Calculated properties

At the r²SCAN level, a Si dangling bond (backed by one Ge, one O and one Si) with added CH3 near the interface of HfO2/SiO2 on Si0.75Ge0.25(001) strained to Si (0.6 Å into the Si0.75Ge0.25 from interface 1, the upper (001) face of Si0.75Ge0.25 against SiO2) (remark: one site in one model; this method missed its lab check) shows a r(C-H) at charge 0 of 1.087 angstrom, a harmonic-approximation C-H stretch wavenumber ν̃ at q = 0 of 3121 1/cm, a C-H stretch wavenumber with anharmonic correction, charge 0 of 3005 1/cm, a harmonic C-D stretch wavenumber at charge state 0 of 2292 1/cm and an anharmonic C-D stretch wavenumber at charge state 0 of 2228 1/cm.